* monoclinic Zn4HgCdSe2Te4 (space group P2, #3): WC (remark: doubtful: it includes the strain energy of another functional's geometry) formation energy per atom -0.30 eV atom⁻¹
* rhombohedral Y2B (space group R-3m, #166): PBEsol+SOC D(E) averaged from about 0.2 eV below to about 0.2 eV above EF 1.764 states/eV per atom
* monoclinic ordered LuAgSe1.5S0.5 (space group Cm, #8), under 2 GPa: TASK computed smallest valence-to-conduction band gap at the same k-point 2.791 eV
* cubic ordered Mg0.75Zn0.25O (space group Pm-3m, #221), under 20 GPa: r2SCAN average κL at 300 K 56.51 W/m·K, mean κ_lat of the monoisotopic crystal at T = 300 K 61.38 W/m·K
* rhombohedral ordered AlP0.6As0.4 (space group R3m, #160): PET-OMat-S (machine-learned potential) formation energy per atom -0.56 eV atom⁻¹
* tetragonal SnHfO4 (space group I4_1/amd, #141): r2SCAN+D3(BJ)-ATM ε(0) 28.4
* trigonal ordered Ge0.5Sn0.5S1.5Te0.5 (space group P3m1, #156), -1% equibiaxial strain in (0001): TM D(E) averaged from about 0.2 eV below to about 0.2 eV above EF 0.311 states/eV per atom
* tetragonal zinc carbodiimide (space group I-4m2, #119): PBEsol incompressibility 89 GPa
* cubic RuNb3 (space group Fm-3m, #225): r2SCAN mean atomic volume 16.6 Å³/atom
* Na4CaSb2 (space group R-3m): r2SCAN+rVV10 average electron effective mass 0.13 m_e
* Rb3MoO3F3 (space group R3): optB88-vdW computed smallest valence-to-conduction band gap at the same k-point 3.714 eV
* Mo3S3Se2Te (space group Cm), -1.5% biaxial strain in the (001) plane: rVV10 computed VBM–CBM gap 0.81 eV
* tetragonal GaMgBa (space group P4/nmm, #129): MACE-MPA-0 (machine-learned potential) (remark: without LO-TO splitting) top zone-centre optical mode 202 cm-1
* tetragonal ordered Hf0.5Zr0.5In0.5Al0.5 (space group P4mm, #99), with the lattice vectors of HfTiInAl: r2SCAN electron-phonon resistivity at 300 K 17.4 micro-ohm cm
* trigonal ordered Pb2CdSe0.5Te2.5 (space group P3m1, #156): PBEsol mean atomic volume 30.3 Å³/atom
* tetragonal IrFeLaSi2 (space group I-4m2, #119): HSE06 C33 181.0 GPa, C44 106.6 GPa, ν_VRH 0.205, polycrystalline longitudinal elastic wave velocity vl 5.590 km s⁻¹, transverse wave speed cT in a polycrystalline solid 3.404 km s⁻¹, Debye temperature ΘD from the average sound velocity 436.5 K
* tetragonal InRh2Fe (space group P4/mmm, #123), -1.5% uniaxial strain parallel to [100]: AM05 magnetization M 1.07 μB/atom
* L12 Pt3Zr, +1.5% equibiaxial strain in (001): MACE-MPA-0 (machine-learned potential) min. optical phonon freq. at Γ (imag. as negative) 99.62 cm-1
* cubic IrScMgSi (space group F-43m, #216): HSE06 computed smallest valence-to-conduction band gap at the same k-point 1.657 eV
* rhombohedral potassium niobium oxide (space group R3m, #160), +1.6% equibiaxial strain in (11-20): MS0 computed smallest valence-to-conduction band gap at the same k-point 4.028 eV
* Ca3Hf2ZrO9 (space group Cmmm): AK13 (remark: doubtful) orientationally averaged effective hole mass (harmonic average) 1.611 m_e
* trigonal Al4GaInP6 (space group P3m1, #156): r2SCAN min. optical phonon freq. at Γ (imag. as negative) 48.74 cm-1, average high-frequency dielectric constant 7.986, directionally averaged long-wavelength refractive index 2.826
* tetragonal In3Co2Mn (space group P4/mmm, #123): PBEsol+DMFT largest paramagnetic-state d-shell local moment at long times 3.144 μ_B, largest instantaneous d-shell moment m_inst 3.367 μ_B
* hexagonal PtLaP (space group P6_3/mmc, #194): SevenNet-0 (machine-learned potential) mean atomic volume 21.4 Å³/atom
* CeAg2Ga (space group Fm-3m): SevenNet-0 (machine-learned potential) mean atomic volume 21.5 Å³/atom
* rhombohedral ZnCuMgSr (space group R3m, #160): r2SCAN formation energy per atom -0.12 eV atom⁻¹
* tetragonal Ni2TaMg (space group P4/mmm, #123): SevenNet-l3i5 (machine-learned potential) shear modulus (VRH average) 34.59 GPa, Hill-averaged Young's modulus 93.20 GPa, C11 133.1 GPa, C12 108.4 GPa, C13 66.86 GPa, C33 166.0 GPa
* trigonal SrGe2S3 (space group P-3m1, #164): r2SCAN (remark: doubtful) average high-frequency dielectric constant 11.30, directionally averaged long-wavelength refractive index 3.362
* tetragonal dinickel boride (space group I4/mcm, #140), +2.4% uniaxial strain parallel to [001]: OFR2 D(E) averaged from about 0.2 eV below to about 0.2 eV above EF 0.583 states/eV per atom, E(ε) − E(0) 4.102 meV atom⁻¹, uniaxial stress (tension positive) 6.585 GPa
* rhombohedral Mg2SrTeO6 (space group R-3, #148), under 7.5 GPa: DD-RSH-CAM computed smallest valence-to-conduction band gap at the same k-point 7.819 eV
* Al3W2Mo (space group P2/m): PET-OMat-S (machine-learned potential) incompressibility 163 GPa
* tetragonal ordered Ca4Sn0.5Ge0.5P (space group I4/mmm, #139), under 2 GPa: r2SCAN D(E) averaged from about 0.4 eV below to about 0.4 eV above EF 0.351 states/eV per atom